Computed values

Compound  Symmetry  System  Functional  Result
NbOI$_3$  Cm, monoclinic  -  r2SCAN+rVV10  V/N 34.5 Å3/atom
ordered Ba$_{0.5}$Sr$_{0.5}$TiO$_3$  Cm, monoclinic  -  r2SCAN+rVV10  crystal density 5.61 g/cc; formation energy with respect to competing phases 2 meV atom⁻¹; cohesive energy (E$_{coh}$) 6.60 eV/atom
Ti$_3$NbN$_4$  P6$_3$/mmc, hexagonal  (10$\bar{1}$0) facet  r²SCAN  γ$_{surf}$ 1.99 J/m²
Hf$_2$AlN MAX phase  P6$_3$/mmc, hexagonal  -  r²SCAN  net magnetic moment μ 0.00 μB/atom